DFT results

compound, system, method, result
gaseous RhCp(CO)(thf), name: carbonyl(cyclopentadienyl)(tetrahydrofuran)rhodium, ωB97M-V//ωB97X-D3(BJ), change in cation energy upon geometry optimization from the neutral structure -0.41 eV
gaseous NbF5(PMe3), name: pentafluoro(trimethylphosphine)niobium, ωB97M-V//ωB97X-D3(BJ), energy change on geometry relaxation after vertical ionization of the neutral (cation breaks into loosely associated fragments) -1.49 eV; change in anion energy upon geometry optimization from the neutral structure -0.76 eV